Calculated properties

A pair made of a substitutional zirconium impurity at the hafnium site and a substitutional lanthanum impurity at the hafnium site in monoclinic HfO2 (P21/c, No. 14) (charge -1, atom: O with 1 Zr at 1.97 Å, 1 Hf at 2.07 Å and 1 La at 2.26 Å, 2.0 Å from the defect) was studied in r2SCAN ΔSCF (remark: such values missed their lab check), where its O 1s BE shift referenced to the same crystallographic site in the pristine host equals -0.59 eV, its O 1s core-level binding energy shift relative to the average over O sites in the perfect crystal equals -0.83 eV, its initial-state O 1s binding-energy shift with respect to the corresponding site in the pristine crystal equals -0.52 eV and its core-hole screening component of the oxygen 1s XPS chemical shift vs. the same crystallographic site in the defect-free crystal equals -0.07 eV.
Ta-site Nb in amorphous Ta50N32O18 (site-averaged) was studied in PBEsol on r2SCAN geometries (remark: not checked against measurements; a learned potential made the glass; sites were chosen for an easy hop of the host's atom), where its defect-pair binding energy with a neighbouring V_Ta (positive: attractive, negative: repulsive) equals -0.09 eV, its migration barrier into a neighboring Ta vacancy equals 1.39 eV and its relative activation energy for vacancy hopping vs Ta (barrier difference less binding) equals 0.04 eV.
Within r2SCAN+rVV10//rev-vdW-DF2, an adlayer of CuCp on Al/Cu-terminated θ-CuAl2(101) (simulation cell of 1.41 nm² in the surface plane) (remark: not checked against measurements) is found to have a mean formation energy per adsorbate at 0.7 per nm², against Cu(s), CH4(g) and H2(g) of 5.60 eV, a mean formation energy per adsorbate at 1.4 per nm², against Cu(s), CH4(g) and H2(g) of 5.68 eV, a mean formation energy per adsorbate at 3.6 per nm², against Cu(s), CH4(g) and H2(g) of 6.16 eV and a mean formation energy per adsorbate at 4.3 per nm², against Cu(s), CH4(g) and H2(g) of 6.29 eV.
Within ωB97M-V/SMD//B3LYP-D4, Si–N bond cleavage in Si(NH2)2(OH)-NH2 (silicon nitride cluster model) via acid hydrolysis with aqueous H3O⁺ (plus 3 explicit H2O, etchant conc. 1 M, proceeding associatively) (remark: this method missed its lab check) is found to have a ΔG(IM2) relative to isolated reactants (adduct, T = 25 °C) of -1.3 kJ/mol, a Gibbs energy ΔG at 25 °C of the third intermediate (an adduct) referenced to infinitely separated reactants of -83.0 kJ/mol and a Gibbs free energy of the fourth transition state (Si-N bond cleavage) relative to the separated reactants at 25 °C of -49.5 kJ/mol.
Within HSE06 on r2SCAN geometries, a Ga atom (bonded to 4 O; 3.78 Å from the defect) at an O vacancy holding one H (charge -1; as H on metal; the missing O was bonded to 1 In and 2 Ga; nearest metals Ga at 1.6 Å, In at 1.7 Å, Ga at 2.2 Å, Ga at 3.3 Å and In at 3.4 Å) in amorphous In-Ga oxide (In:Ga = 1:5) (remark: such values missed their lab check; a learned potential made the glass; metals trap two of the electrons, and in HSE06 such forms are almost never as stable as charge +1; includes a lasting rearrangement of the glass) is found to have a ⁷¹Ga quadrupolar coupling constant C_Q of -20.6 MHz.
The etch step *Al + *OH + HCl(g) + H2O(g) → *Al-Cl + H2O(g) + H2O(g) (HCl turning OH into H2O, with H2O as the proton's relay) on hydroxylated α-Al2O3(0001), with 5.1 terminal OH and 5.1 bridging OH per nm² (1.37 nm² cell) was studied in HSE06-D3(BJ)//r2SCAN+rVV10, where its calculated energy gap Eg of the thin slab with its surface states prior to the reaction equals 6.73 eV, its HOMO level of the slab before the etch step (E_vac = 0) equals -8.36 eV, its lowest unoccupied level of the slab relative to the vacuum level before reaction equals -1.63 eV, its calculated band gap Eg of the thin slab after reaction (surface states included, any gas-phase product removed) equals 6.73 eV, its vacuum-aligned highest occupied level of the product slab, free of gaseous products equals -8.56 eV and its E_LUMO of the reacted slab (E_vac = 0, any gas product removed) equals -1.83 eV.
CH2CHCC adsorbed on the Al-terminated Ni2Al3(10-11) surface was studied in optB88-vdW//rev-vdW-DF2 (remark: the same calculation in rev-vdW-DF2 missed its lab check), where its formation energy with CH4(g) and H2(g) as reference states equals 3.97 eV.
The reaction HCl(g) → HCl(surface, split or whole) on initially clean (010) facet of α-phase MoO3 with HCl adsorbed to a surface density of 0.8 × 10¹⁴ molecules/cm² (lateral cell area of 1.29 nm²) was studied in r2SCAN+rVV10 (remark: not checked against measurements; the slab may be too thin), where its average reaction energy from zero to this coverage equals -0.19 eV.